1. Pb₄Sb₂Te [R3̄m]: r2SCAN T_vis (daylight, 10 nm thick film) 8 %, quasi-static Q_LSPR (−ε_1/ε_2) at 350 nm 1.99, optical reflectivity at a wavelength of 350 nm 78 %, polarised reflectance contrast ΔR at 350 nm 3 points
2. Y2V2O7 [Fd-3m]: r2SCAN T_vis (daylight, 10 nm thick film) 78 %, quasi-static Q_LSPR (−ε_1/ε_2) at 633 nm 0.00, optical reflectivity at a wavelength of 633 nm 21 %, polarised reflectance contrast ΔR at 633 nm 0 points
3. Pr2RuCd4 [P4/nmm]: r2SCAN T_vis (daylight, 10 nm thick film) 18 %, quasi-static Q_LSPR (−ε_1/ε_2) at 633 nm 0.00, optical reflectivity at a wavelength of 633 nm 55 %, polarised reflectance contrast ΔR at 633 nm 1 points, mean interband contribution to Im ε between 800 and 2500 nm 30.6, average C_abs/V of a small sphere in water (λ = 700–1350 nm) 3.4 μm² per μm³